Simulation summary

* N dangling bond (backed by three Ga) near the interface of Si<sub>3</sub>N<sub>4</sub> on the polar faces of GaN, 0.9 Å into the GaN from interface 2, the N face, (000-1), of GaN against Si3N4, total charge 0, reaction: N• + H2 → N-H + H: r²SCAN+rVV10 (remark: one path at one site in one model; the released atom ends up bonded, not free; the start is hardly a minimum; not checked against measurements) energy barrier from the initial state to the transition state 0.01 eV, reaction energy ΔE<sub>r</sub> (E<sub>FS</sub> − E<sub>IS</sub>) -1.07 eV
* gas-phase dissociation Si(NH2)(OMe)2 → Si(NH2)(OMe) + OCH3: PBE0-D3(BJ)//ωB97X-D3(BJ) (remark: not checked against measurements) bond dissociation energy at 0 K 2.74 eV
* amorphous InGaZnO<sub>4</sub> generated with a cooling rate of 3 K/ps, O atom (of a hydroxyl; neighbours Zn at 1.97 Å (which has 4 O), Zn at 1.99 Å (5 O); H at 0.972 Å; 0.97 Å from the defect) at interstitial H (charge +1; as a hydroxyl; nearest metals Zn at 2.4 Å, Zn at 2.5 Å, In at 2.7 Å, Ga at 2.7 Å and Zn at 2.8 Å): HSE06 ΔSCF on r²SCAN geometries (remark: a learned potential made the glass; includes a lasting rearrangement of the glass; without the cell's charged background, about 0.2 eV higher per unit of positive charge) ΔBE(O 1s) relative to the O mean in the defect-free film 1.31 eV
* rutile GeO2 (P42/mnm), B migration by the interstitial mechanism, path: the lowest for long-range travel along one line, charge +3: HSE (remark: not checked against measurements) lowest principal component of the activation elastic dipole tensor, transition state minus the orientation average of the ground state (positive if the crystal expands) -3.3 eV, intermediate principal component of the activation elastic dipole, saddle point minus orientation-averaged ground state (positive if it expands the crystal) -1.9 eV, largest eigenvalue of ΔP<sub>ij</sub> = P<sub>ij</sub>(saddle) − ⟨P<sub>ij</sub>(ground state)⟩ averaged over orientations (positive for lattice expansion) 10.2 eV
* hexafluorobutadiene adsorbed on amorphous SiO2 with 4.1 OH per nm², molecularly adsorbed at 0.69 per nm²: r²SCAN+rVV10 (remark: this method missed its lab check; one small patch, and a learned potential made the glass; the surface is metastable, as it has a lower form) adsorbate binding energy E<sub>b</sub> (more negative = stronger binding) -0.74 eV
* gas-phase ion-pair formation e⁻ + Se(OH)(OEt) → Se(OH)⁻ + OEt⁺ (rearranged) + e⁻: PBE0-D3(BJ)//ωB97X-D3(BJ) (remark: not checked against measurements) reaction threshold energy from thermochemistry at 0 K 7.01 eV
* InGaZnO<sub>4</sub> (R3m) with [Hf_Ga] = 7.7×10²⁰ cm⁻³ (6.25% of all Ga sites), crystalline, separate Ga and Zn layers, periodic dopants (q = 0), undoped r2SCAN cell, w/o SOC: r²SCAN (remark: the same calculation in HSE06 missed its lab check) theoretical ΔE<sub>g</sub> (undoped host, same electron density, jellium background) -0.001 eV, increase in the absorption threshold energy on adding the same number of electrons to the undoped host in jellium 1.007 eV, optical effective mass of the undoped host with the same number of electrons added in a jellium background 0.390 m₀, unscreened Drude plasma energy with the dopants replaced by jellium at the same free-electron density 1.65 eV
* two-atom system of uncharged Sn and Cs in free space, lowest electronic state found, classical scattering, repulsive part of the potential, vs. center-of-mass energy: scalar-relativistic r²SCAN (remark: not checked against measurements) transport cross section at 100 eV 6.13 Å², transport cross section at 300 eV 3.81 Å², transport cross section at 1000 eV 2.13 Å², transport cross section at 3000 eV 1.14 Å²
* bare Al(111) slab, surface Al atom (bonded to 9 Al, and to Cl of the adsorbate; 0.3 Å above the adsorbate-free surface's top heavy atom) beside intact adsorbed AlMe2Cl, at a coverage of 0.91/nm²: RPBE ΔSCF on r²SCAN+rVV10 geometries (remark: its lab check passed, but had no case like this) Al 2p3/2 binding energy (referenced to the Fermi level, calibrated to one measured line) 73.13 eV, Al 2p3/2 CLS relative to the substrate component 0.49 eV
* reaction Al(CH3)2(Cp)* → Al(CH3)(Cp)* + CH3* on Al-terminated θ-CuAl2(001): harmonic transition-state theory on RPBE//rev-vdW-DF2 log10 of the reactive sticking probability at 300 °C -10.6
* a Si dangling bond (backed by three Si) near the interface of Al2O3 on Si(001), 0.6 Å into the Si from interface 2, the lower (001) face of Si against Al2O3: TASK (remark: one site in one model; one charge is only metastable; the same calculation in HSE06 failed its lab check) (+1/0) charge transition level above the Si VBM -0.40 eV
* AuAl2 (Fm-3m), O trapped at a vacancy of Au, O next to 3 Al: r²SCAN lowest of the three local vibrational mode energies of O (host atoms fixed) 31 meV, second-lowest of the three local vibrational mode energies of O (host atoms fixed) 57 meV, vibrational quantum hν of O in a rigid host (stiffest of three modes) 59 meV